{"formula": "La4PdIn", "sg": "F-43m", "xc": "r2SCAN", "magnitude of e²qQ/h at the In site [MHz]": 148, "In NQR frequency ν_NQR (highest line) [MHz]": 24.6}
{"formula": "orthorhombic Ga2K3As2", "sg": "Immm, orthorhombic", "xc": "r²SCAN+rVV10", "magnitude of e²qQ/h at the As site [MHz]": 67.6, "As NQR frequency ν_NQR (highest line) [MHz]": 34.3}
{"formula": "orthorhombic TiIBr2", "sg": "Amm2, orthorhombic", "xc": "r²SCAN+U+rVV10", "magnitude of e²qQ/h at the I site [MHz]": 413, "I NQR frequency ν_NQR (highest line) [MHz]": 117}
{"formula": "tetragonal Mg(ClO2)2·6H2O", "sg": "P42/nmc, tetragonal", "xc": "r²SCAN+rVV10", "magnitude of e²qQ/h at the Cl site [MHz]": 107, "Cl NQR frequency ν_NQR (highest line) [MHz]": 55.4}
{"formula": "cubic GeV4Se4S4", "sg": "F-43m, cubic", "xc": "r2SCAN", "magnitude of e²qQ/h at the V site [MHz]": 3.44, "V NQR frequency ν_NQR (highest line) [MHz]": 0.718, "selenium electric field gradient (Vzz) [×10²¹ V/m²]": -6.04, "ηQ(Se)": 0.98, "sulfur electric field gradient (Vzz) [×10²¹ V/m²]": 12.5, "ηQ(S)": 0.03}
{"formula": "tetragonal BeZnSe2", "sg": "I-42d, tetragonal", "xc": "r2SCAN", "magnitude of e²qQ/h at the Be site [MHz]": 0.041, "Be NQR frequency ν_NQR (highest line) [MHz]": 0.021, "selenium electric field gradient (Vzz) [×10²¹ V/m²]": -1.38, "ηQ(Se)": 0.12}
{"formula": "orthorhombic Ta2ZrSi", "sg": "Cmcm, orthorhombic", "xc": "r2SCAN", "magnitude of e²qQ/h at the Ta site [MHz]": 1220, "Ta NQR frequency ν_NQR (highest line) [MHz]": 250, "silicon electric field gradient (Vzz) [×10²¹ V/m²]": -0.70, "ηQ(Si)": 0.87}
{"formula": "hexagonal Al3PtLa2", "sg": "P63/mmc, hexagonal", "xc": "r2SCAN", "magnitude of e²qQ/h at the Al site [MHz]": 5.21, "Al NQR frequency ν_NQR (highest line) [MHz]": 1.43}
{"formula": "monoclinic GaCuBaF6", "sg": "C2, monoclinic", "xc": "r2SCAN", "magnitude of e²qQ/h at the Cu site [MHz]": 26.7, "Cu NQR frequency ν_NQR (highest line) [MHz]": 13.7, "gallium electric field gradient (Vzz) [×10²¹ V/m²]": -2.27, "ηQ(Ga)": 0.31, "magnitude of e²qQ/h at the Ga site [MHz]": 9.38, "Ga NQR frequency ν_NQR (highest line) [MHz]": 4.77}
{"formula": "orthorhombic AlGa2Zr2", "sg": "Fdd2, orthorhombic", "xc": "r2SCAN", "magnitude of e²qQ/h at the Ga site [MHz]": 28.7, "Ga NQR frequency ν_NQR (highest line) [MHz]": 15.1, "aluminum electric field gradient (Vzz) [×10²¹ V/m²]": 0.93, "ηQ(Al)": 0.53, "magnitude of e²qQ/h at the Al site [MHz]": 3.31, "Al NQR frequency ν_NQR (highest line) [MHz]": 0.945}
{"formula": "LaAg3Ga", "sg": "Cm", "xc": "r2SCAN", "magnitude of e²qQ/h at the Ga site [MHz]": 10.6, "Ga NQR frequency ν_NQR (highest line) [MHz]": 5.33}
{"formula": "hexagonal TiHfCSe", "sg": "P63mc, hexagonal", "xc": "r2SCAN", "magnitude of e²qQ/h at the Ti site [MHz]": 5.15, "Ti NQR frequency ν_NQR (highest line) [MHz]": 1.10, "carbon electric field gradient (Vzz) [×10²¹ V/m²]": 0.29, "ηQ(C)": 0.00, "selenium electric field gradient (Vzz) [×10²¹ V/m²]": 7.57, "ηQ(Se)": 0.00}